Q: What does r2SCAN+rVV10 give for the (010) facet of orthorhombic CoAgF4 [Cmmm, no. 65] (d_slab = 14.5 Å) (remark: not the ground state)?
A: The magnetic moment is 0.67 μB/atom.

Task: estimate the DFT-PBEsol result for tetragonal Pt5Fe4 [I4/mmm, no. 139].
Answer: magnetic moment 1.41 μB/atom

Q: What does HSEsol give for the (100) facet of monoclinic PtCo2 [C2/m, no. 12] (d_slab = 7.7 Å)?
A: The magnetic moment is 1.56 μB/atom.

Task: estimate the PBEsol+SOC result for the (0001) facet of trigonal Co9WTa2 [P-3m1, no. 164] (d_slab = 6.2 Å).
Answer: magnetic moment 0.49 μB/atom

Task: estimate the HSE12s result for a sheet of NpO2F2 [R-3m] (2 layers).
Answer: magnetic moment 0.20 μB/atom

Task: estimate the r2SCAN+rVV10 result for orthorhombic Pd5V [Cmmm, no. 65].
Answer: magnetic moment 0.23 μB/atom

Task: estimate the LDA+U+SOC result for the (100) facet of tetragonal CuGdOSe [P4/nmm, no. 129] (d_slab = 3.9 Å).
Answer: magnetic moment 1.74 μB/atom

Q: What does DFT (r2SCAN) give for the (010) facet of orthorhombic TaZrCrC3 [Imm2, no. 44] (d_slab = 6.7 Å)?
A: The magnetic moment is 0.38 μB/atom.

Q: What does HSE12 give for a film, in (100) orientation, of TiEuO3Cl (with a thickness of about 9 Å)?
A: The magnetic moment is 1.00 μB/atom.

Q: What does HSE06+D3(BJ) give for a sheet of VPtSSe3 [Cm] (1 layer)?
A: The magnetic moment is 0.17 μB/atom.

Q: What does DFT-PBEsol give for tetragonal PdMn3Ti4 [P4/mmm, no. 123]?
A: The magnetic moment is 0.06 μB/atom.

Q: What does DFT-PBEsol give for tetragonal Al8Cu2Ni2Pt3Co [I4mm, no. 107]?
A: The magnetic moment is 0.04 μB/atom.